a-Se-Ge (18 at.% Ge, balance Se) was studied in r2SCAN+D3 (remark: a learned potential made the glass), where its formation energy equals -0.0718 eV/atom. Within r2SCAN+D3, a-Se-Ge-Ga (31 at.% Ge and 15 at.% Ga, balance Se) (remark: a learned potential made the glass) is found to have a formation energy of -0.297 eV/atom. Within r²SCAN, a-SiScON (30.7 at.% Si, 6.3 at.% Sc, 47.2 at.% O and 15.7 at.% N) (remark: a learned potential made the glass) is found to have a formation energy of -2.484 eV/atom. Within r2SCAN+D3, a-S-Te-Ge (25.7 at.% Te and 22 at.% Ge, balance S) (remark: a learned potential made the glass) is found to have a formation energy of -0.148 eV/atom. a-S-As-Ge (27 at.% As and 14 at.% Ge, balance S) was studied in r2SCAN+D3 (remark: a learned potential made the glass), where its formation energy equals -0.156 eV/atom. Within r2SCAN+D3, a-Te-Sb-Ga (13 at.% Sb and 8 at.% Ga, balance Te) (remark: a learned potential made the glass) is found to have a formation energy of -0.0138 eV/atom. Within r2SCAN+D3, a-Se-As-Sb-Ge (24 at.% As, 23 at.% Sb and 11.5 at.% Ge, balance Se) (remark: a learned potential made the glass) is found to have a formation energy of -0.0668 eV/atom. a-Te-As-Sb-Se-Ge (24 at.% As, 15 at.% Sb, 12.4 at.% Se and 11.5 at.% Ge, balance Te) was studied in r2SCAN+D3 (remark: a learned potential made the glass), where its formation energy equals 0.0227 eV/atom. amorphous magnesium silicon scandium oxide (Mg0.54Si0.37Sc0.09O1.415) was studied in r²SCAN (remark: a learned potential made the glass), where its formation energy equals -3.00 eV/atom. Within r²SCAN, amorphous aluminum silicon lanthanum oxide (Al0.55Si0.36La0.09O1.68) (remark: a learned potential made the glass) is found to have a formation energy of -3.097 eV/atom. amorphous silicon lanthanum aluminum oxide (Si0.6La0.25Al0.15O1.8) was studied in r²SCAN (remark: a learned potential made the glass), where its formation energy equals -3.151 eV/atom. a-Se-Te-Ga-Si (28.7 at.% Te, 10 at.% Ga and 8 at.% Si, balance Se) was studied in r2SCAN+D3 (remark: a learned potential made the glass), where its formation energy equals -0.185 eV/atom.